DFT results

Q: What does PBEsol give for Ti2NBr [P-6m2]?
A: The DOS within ~0.2 eV of EF is 0.550 states/eV per atom and the average vF is 2.737 10⁵ m/s.

Task: estimate the PET-OMAD-S+D3(BJ) (machine-learned potential) result for Zn₄SeTe₃ [Pmm2, orthorhombic].
Answer: lowest optical phonon frequency at Γ (imaginary shown as negative) 45.76 cm-1

Q: What does PBE give for Ba2SrTi3O9 [P3m1]?
A: The calculated band gap is 2.4 eV.

Task: estimate the GLLB-SC result for Sn3SiGe5C9 [P31m] (-2% biaxial strain in the (0001) plane).
Answer: calculated lowest direct bandgap 2.653 eV

Q: What does PBE give for GeSiN₂O [P2₁, monoclinic]?
A: The V/N is 13 Å³/atom.

Q: What does CHGNet 0.3.0 (machine-learned potential) give for InGaScAlO₆ [R3, rhombohedral]?
A: The V/N is 11 Å³/atom.

Q: What does PBEsol give for NaCdSb [Pnma, orthorhombic] (biaxial ε∥ = -2.4%, (100) plane)?
A: The E(ε) − E(0) is 8.558 meV atom⁻¹ and the average in-plane normal stress (+ tensile, − compressive) is -2.283 GPa.

Task: estimate the WC result for BaBeTe₂ [R3̄m, rhombohedral].
Answer: formation energy -0.6 eV/atom